Calculated properties

rhombohedral NiCaBa3 (No. 166), aluminum dopant on a nickel site, site fraction 1/7 by DFT (r2SCAN) => DOS near E_F (about ±0.4 eV) 1.016 states/eV per atom
tetragonal Ag2BaSb2 (No. 129) by SevenNet-0 (machine-learned potential) => formation energy per atom -0.5 eV/atom
tetragonal Ni3Pd3PtFe (No. 115), neutral platinum on the palladium site (next to 2 Fe, 6 Ni, 2 Pd and 2 Pt), 32 atoms per supercell, pure elements as reference by DFT-PBEsol => ΔE_f -0.3 eV
cubic NbAlPb2O6 (No. 225) by hybrid DFT (HSE06) => computed widest gap in the density of states around E_F 3.663 eV, computed energy separation between the highest filled and lowest empty states 3.663 eV
trigonal Al6P2AsSb3 (No. 156), selenium dopant on an antimony site (site 1 of 3), site fraction 1/12 by rSCAN (remark: doubtful: it includes the strain energy of another functional's geometry) => energy of substitution -0.5 eV
keatite (SiO2) (P43212) by hybrid DFT (HSE06) => computed widest gap in the density of states around E_F 7.568 eV, computed energy separation between the highest filled and lowest empty states 7.568 eV; vs experiment: SiO2 (quartz, P3121): band gap = 9.3 eV (single crystal, 298 K, indirect)
hexagonal Sn3AuNa2 (No. 194), indium dopant on a sodium site (6-fold site), site fraction 1/8 by r2SCAN+rVV10 => energy of substitution 1.2 eV
tetragonal Ga2Rh3V(110) surface (No. 123), 8.0 Å thick layer by vdW-DF-C09 => DOS near E_F (about ±0.2 eV) 0.653 states/eV per atom
RhNi4Al5 (P4/mmm) by HSE03 => computed bandgap 0.0 eV
Ba2Au6Ge3 (P31m), neutral Ge vacancy, 33-atom cell by TM => DOS near E_F (about ±0.4 eV) 0.393 states/eV per atom
tetragonal Al2CuAgS4(100) surface (No. 121), 10.6 Å thick layer by DFT (r2SCAN) => E_vac − E_VBM 6.0 eV
WTa3Se8, neutral tantalum vacancy defect (site 1 of 3) in a sheet, 36 atoms per supercell, pure elements as reference by PET-OMat-S (machine-learned potential) => ΔE_f 4.7 eV
CrB-type MnB(100) surface, 5.8 Å thick layer by SOGGA => DOS near E_F (about ±0.2 eV) 0.789 states/eV per atom, spin polarization near the Fermi level -26.78 %, highest spin magnetic moment among all atomic sites 3.175 μB
Hf4PdCu (P4/mmm) by r2SCAN+SOC => DOS near E_F (about ±0.4 eV) 0.637 states/eV per atom
tetragonal MnLiAs (No. 129), neutral arsenic on the manganese site, supercell of 24 atoms by DFT-PBEsol => DOS near E_F (about ±0.4 eV) 0.310 states/eV per atom, spin polarization near the Fermi level -26.51 %, total spin magnetic moment of the cell 4.168 μB, highest spin magnetic moment among all atomic sites 3.419 μB
monoclinic Nb3CN2 (No. 4) by MACE-MPA-0 (machine-learned potential) => B_0 333 GPa
NiCu (Pnma), (100) surface, 10.5 Å film by vdW-DF2 (remark: doubtful) => net magnetic moment μ 0.1 μB/atom
NbPtGe (P21/m), (010) surface, 7.8 Å film by r2SCAN+SOC => electron work function 4.6 eV
tetragonal Fe3Mn2 (No. 123), chromium dopant on a manganese site (site 1 of 2), 12.5% Cr substitution by DFT (r2SCAN) (remark: doubtful: the cells may be in different spin or electronic states, so their differences needn't come from the stated change) => DOS near E_F (about ±0.4 eV) 0.762 states/eV per atom, spin polarization near the Fermi level -33.43 %, total spin magnetic moment of the cell 41.13 μB, highest spin magnetic moment among all atomic sites 3.608 μB
tetragonal NiPt2Co2Fe5(110) surface (No. 99), 5.7 Å thick layer by DFT (r2SCAN) => mean nearest-neighbour distance 2.463 Å, film thickness (nucleus to nucleus) 4.280 Å, closest atom–atom distance 2.335 Å
NiBi (Cmcm), (100) surface, 5.5 Å film by DFT (LDA) => electron work function 4.4 eV
monoclinic Al3BNP3 (No. 8) by DFT (r2SCAN) => computed bandgap 0.6 eV
triclinic In2Lu6S7O5 (No. 1) by DFT (r2SCAN) (remark: doubtful) => orientationally averaged effective hole mass (harmonic average) 1.185 m_e
Zr2I5Cl (Amm2) by HSE06+D3(BJ) => formation energy per atom -1.5 eV/atom